Computed values

Y2AgZn4Ga3 [P-4m2] was studied in OFR2, where its average DOS within approximately ±0.2 eV of the Fermi level equals 0.332 states/eV per atom.

LuSeO3F [P-1] was studied in vdW-DF-cx, where its calculated energy gap equals 4.05 eV.

Within DFT (r2SCAN), CoNi2Sb8 [P-1] is found to have a ρ of 7.778 g cm⁻³, a mean NN distance of 2.570 angstrom, a length of lattice vector a of 5.360 angstrom, a cell parameter along the b axis of 6.435 angstrom, a c-axis lattice parameter of 7.627 angstrom and a mean first-shell distance at the Sb site of 2.644 angstrom.

diboron trisulfide [P3_121] was studied in DFT (LDA), where its compression modulus equals 37 GPa.